Calculated properties

| crystal | space group | system | method | remark | result | lab value |
|---|---|---|---|---|---|---|
| GeBi<sub>2</sub>Te<sub>4</sub> | I-4m2 | - | DFT-LDA | - | ΔH<sub>f</sub> 0.0 eV/atom | GeBi2Te4 (R-3m): formation enthalpy = -114 kJ/mol |
| CoPt<sub>4</sub> | C2/m | silver incorporated on the platinum sublattice (Ag<sub>Pt</sub>), 1 out of 24 | r2SCAN meta-GGA | - | a-axis length 8.692 Å; unit-cell parameter b 3.901 Å; unit-cell edge length c 6.140 Å; ⟨d<sub>NN</sub>⟩ (dopant site, 12-fold coordination) 2.777 Å; relative change in volume per atom 0.350 % | - |
| Ba<sub>2</sub>Pt<sub>4</sub>Ga<sub>3</sub>Sn | P-4m2 | neutral tin on the platinum site (Sn<sub>Pt</sub>) (site 2 of 3), 30 atoms per supercell | vdW-DF-C09 | - | density of states within about 0.4 eV of the Fermi energy 0.485 states/eV per atom | - |
| Ta<sub>4</sub>MoS<sub>3</sub>Se<sub>7</sub> | Cm | antimony incorporated on the sulfur sublattice (Sb<sub>S</sub>) (site 1 of 3), 1 out of 9 | HSE06+D3(BJ) | doubtful: this method may have relaxed the cell to another structure than the given one | energy of substitution 2.5 eV | - |
| LaGa<sub>4</sub>Al(110) surface | Cmcm | film thickness 12.9 Å | DFT-LDA | - | electron work function 3.5 eV | - |
| ordered Ge<sub>0.75</sub>Si<sub>0.25</sub>(010) surface | Pmc2<sub>1</sub> | 6.9 Å thick hydrogen-passivated film | r2SCAN meta-GGA | - | E<sub>vac</sub> − E<sub>VBM</sub> 4.6 eV | - |
| Ag<sub>2</sub>SiS<sub>3</sub> | Cmc2<sub>1</sub> | - | PET-OMat-S (machine-learned potential) | without LO-TO splitting | top zone-centre optical mode 545 cm⁻¹ | - |
| Nb2Ti3C5 | C2/m | (110) surface, 8.7 Å film | HSE06 hybrid DFT | - | computed VBM–CBM gap 0.0 eV | - |